Calculated properties

## the reaction COH* → CO* + H* on Al-terminated Al3Ta(110)
harmonic transition-state theory on rev-vdW-DF2 results
remark: this method missed its lab check on barriers; a lower minimum than the products' lies just after the saddle
log10 of the backward rate constant in s⁻¹ (300 °C, per site at unit coverages): 1.5